First-principles data

Formula & Space group & Functional & Mean PBE spin splitting at E$_{F}$ [meV] \\
\hline
trigonal PbPtSe & P3$_{1}$21, #152 & PBE with spin-orbit coupling & 109 \\
PdSbPo & R3 & PBE with spin-orbit coupling & 102 \\